- alpha-Al2O3 (space group R-3c), N on O's site next to interstitial H, charge -1, spin 1/2, about C1 symmetry, nucleus: Al with 6 O at 1.88 to 1.97 Å and 1 H at 1.93 Å, 1.93 Å from the atom with the most spin: r²SCAN on HSE06 geometries (remark: this charge is never the stable one; the isotropic part lacks core polarization) ²⁷Al isotropic hyperfine coupling constant -26.8 MHz, b(²⁷Al) = (A∥ − A_iso)/2 3.11 MHz
- wurtzite AlN (space group P63mc), As on N's site, charge +3, spin 1/2, about C1 symmetry, nucleus: Al with 4 N at 1.86 to 1.91 Å, 4.96 Å from the atom with the most spin: r²SCAN on HSE06 geometries (remark: the isotropic part lacks core polarization) ²⁷Al isotropic hyperfine coupling constant 9.68 MHz, b(²⁷Al) = (A∥ − A_iso)/2 2.15 MHz